{"formula": "ZnCd3Te4", "sg": "R3m", "xc": "r²SCAN", "remark": "without LO-TO splitting", "top zone-centre optical mode [1/cm]": 181}